{"formula": "orthorhombic La2Te2S", "sg": "Cmc21", "case": "at 600 K", "xc": "r2SCAN+rVV10", "median free path (heat carriers) [nm]": 8.3, "median speed (heat carriers) [km/s]": 1.5, "median lifetime (heat carriers) [ps]": 5.4}